1. Ti4RhCu [P4/mmm]: DFT (PBEsol) formation energy from the elements -0.4 eV per atom